crystal  space group  system  method  result
Ca₂ThS₄  Cmmm  -4.5% strain applied along the [001] axis  DFT (PBEsol)  lowest zone-center optical phonon frequency (negative if imaginary) 60.79 cm⁻¹; ε∞ (isotropic average) 5.157; n∞ (orientational average) 2.271
CaLu₂O₄  Cmcm  -  PET-OMAD-S (machine-learned potential)  lowest zone-center optical phonon frequency (negative if imaginary) 43.14 cm⁻¹; direction-averaged lattice contribution to the thermal conductivity at 300 K 2.153 W m⁻¹ K⁻¹; isotopically pure lattice thermal conductivity κ_pure at 300 K, averaged over x, y and z 2.155 W m⁻¹ K⁻¹
Nb₅VCN₅  P3m1  -  DFT (PBEsol)  lowest zone-center optical phonon frequency (negative if imaginary) 91.28 cm⁻¹; phonon-induced electrical resistivity parallel to the basal plane at 300 K 17.98 μΩ·cm; ρc (phonon-limited, 300 K) 80.96 μΩ·cm; λe-ph 0.186; electronic mean free path at T = 300 K 10.30 nm
Ag₂CdGeS₂Te₂  Fmm2  -  r2SCAN meta-GGA  lowest zone-center optical phonon frequency (negative if imaginary) 21.03 cm⁻¹